With RPBE, we obtain for the (11-2) facet of Ba2Pd3PtTl2In2 (Pm, monoclinic) a DFT-RPBE adsorption energy Ead of molecularly adsorbed CO2 of -0.39 eV.